Simulation summary

rev-vdW-DF2 run on Mo(110) with adsorbed POF3 finished: zero-point energy change on adsorption = -0.05 eV, net Bader charge on the adsorbate = -1.30 e, work function change on adsorption (one adsorbate per 1.12 nm²) = 0.32 eV, highest harmonic wavenumber of the adsorbate = 842 cm-1
rev-vdW-DF2 run on Al(CH3CH(CH2)CH3)3 adsorbed on Al/Ir-terminated IrAl(110) finished: zero-point energy change on adsorption = -0.16 eV, net Bader charge on the adsorbate = 0.16 e, work function change on adsorption (one adsorbate per 1.79 nm²) = -0.37 eV, highest harmonic wavenumber of the adsorbate = 3025 cm-1
rev-vdW-DF2 run on Ni(111) with adsorbed BCl3 finished: zero-point energy change on adsorption = -0.02 eV, net Bader charge on the adsorbate = -0.50 e, work function change on adsorption (one adsorbate per 0.85 nm²) = -0.24 eV, highest harmonic wavenumber of the adsorbate = 568 cm-1
rev-vdW-DF2 run on IrF3 adsorbed at the (011) face of IrSi with Si termination (axis convention b < a < c) (remark: some starts fell apart, so it may be short-lived) finished: zero-point energy change on adsorption = 0.04 eV, net Bader charge on the adsorbate = -1.46 e, work function change on adsorption (one adsorbate per 1.57 nm²) = 0.64 eV, highest harmonic wavenumber of the adsorbate = 604 cm-1
rev-vdW-DF2 run on MoOCl adsorbed on the Si-terminated (112) surface of tetragonal MoSi2 finished: zero-point energy change on adsorption = 0.05 eV, net Bader charge on the adsorbate = -0.93 e, work function change on adsorption (one adsorbate per 1.24 nm²) = 0.45 eV, highest harmonic wavenumber of the adsorbate = 611 cm-1
rev-vdW-DF2 run on TiCl4 adsorbed on Si-terminated C49-TiSi2(021) (axes a < c < b) finished: zero-point energy change on adsorption = 0.01 eV, net Bader charge on the adsorbate = -0.14 e, work function change on adsorption (one adsorbate per 1.36 nm²) = 0.15 eV, highest harmonic wavenumber of the adsorbate = 476 cm-1
rev-vdW-DF2 run on CH3NC(CH3)NCH2 adsorbed on Rh(111) finished: zero-point energy change on adsorption = 0.05 eV, net Bader charge on the adsorbate = -0.32 e, work function change on adsorption (one adsorbate per 1.01 nm²) = -1.44 eV, highest harmonic wavenumber of the adsorbate = 3066 cm-1
rev-vdW-DF2 run on N2 adsorbed on Pt(111) finished: zero-point energy change on adsorption = 0.05 eV, net Bader charge on the adsorbate = -0.08 e, work function change on adsorption (one adsorbate per 1.29 nm²) = -0.16 eV, highest harmonic wavenumber of the adsorbate = 2205 cm-1
rev-vdW-DF2 run on Si-terminated CoSi2(111) slab with adsorbed cyclo[C(CH2CH3)CH2CH2CH2CH] finished: zero-point energy change on adsorption = 0.01 eV, net Bader charge on the adsorbate = 0.03 e, work function change on adsorption (one adsorbate per 1.12 nm²) = -0.59 eV, highest harmonic wavenumber of the adsorbate = 3081 cm-1
rev-vdW-DF2 run on HF/Ti5Si3(0001) with mixed Si/Ti termination (remark: the program warned about an electronic state) finished: zero-point energy change on adsorption = 0.01 eV, net Bader charge on the adsorbate = -0.16 e, work function change on adsorption (one adsorbate per 1.44 nm²) = 0.03 eV, highest harmonic wavenumber of the adsorbate = 2633 cm-1
rev-vdW-DF2 run on Ru(0001) with adsorbed CH3 finished: zero-point energy change on adsorption = 0.09 eV, net Bader charge on the adsorbate = -0.29 e, work function change on adsorption (one adsorbate per 1.02 nm²) = -0.38 eV, highest harmonic wavenumber of the adsorbate = 2753 cm-1
rev-vdW-DF2 run on HN(CH3)2 adsorbed on Ni/Si-terminated NiSi(111) finished: zero-point energy change on adsorption = 0.09 eV, net Bader charge on the adsorbate = -0.03 e, work function change on adsorption (one adsorbate per 1.16 nm²) = -1.14 eV, highest harmonic wavenumber of the adsorbate = 3190 cm-1